{"formula": "Mn replacing Si at the (114)[1-10] STGB in C11b MoSi2", "case": "A = 0.81 nm² per solute", "xc": "DFT (PBEsol)", "remark": "not checked against measurements", "segregation energy from a substitutional site in bulk MoSi2 (negative if bound) (most stable site) [eV]": -2.28}
{"formula": "Ti substituting for Mo at the coincidence interface of tetragonal MoSi2(110) with Ti-terminated TiN(111)", "case": "areal solute density 1/0.71 nm⁻², commensurate 4:9 surface cells, θ = 0.1°, ε(TiN) = 0.9%, 0.6%", "xc": "DFT (PBEsol)", "remark": "not checked against measurements; an idealized interface, with no sites tried inside the TiN", "segregation energy from a substitutional site in bulk MoSi2 (negative if bound) (most stable site) [eV]": -0.16}
{"formula": "tetragonal MoSi2(110)/β-Si3N4(0001) coincidence interface with P substituting for Si", "case": "areal solute density 1/0.53 nm⁻², commensurate 3:1 surface cells, θ = 29.9°, ε(Si3N4) = 3.1%, 2.8%", "xc": "DFT (PBEsol)", "remark": "not checked against measurements; an idealized interface, with no sites tried inside the Si3N4", "segregation energy from a substitutional site in bulk MoSi2 (negative if bound) (most stable site) [eV]": -0.68}
{"formula": "Cl substituting for Si at the coincidence interface of tetragonal MoSi2(110) with bcc Ta(110)", "case": "substituting on the most compressed Si site, one solute atom per 1.06 nm², matched at 3:7 surface cells, rotated by 24.7°, Ta strained by 1.4% and -3.1%", "xc": "DFT (r2SCAN)", "remark": "not checked against measurements; an idealized interface, with no sites tried inside the Ta", "segregation energy from a substitutional site in bulk MoSi2 (negative if bound) [eV]": -0.67}
{"formula": "C occupying Si sites at the coincidence-lattice interface of tetragonal MoSi2(110) against Ta-terminated TaN(0001) (WC structure)", "case": "areal solute density 1/0.71 nm⁻², commensurate 4:9 surface cells, θ = 0.1°, ε(TaN) = 2.8%, 2.5%", "xc": "RPBE", "remark": "not checked against measurements; an idealized interface, with no sites tried inside the TaN; the solute relaxes over 1 Å off that site", "segregation energy from a substitutional site in bulk MoSi2 (negative if bound) (most stable site) [eV]": -2.38}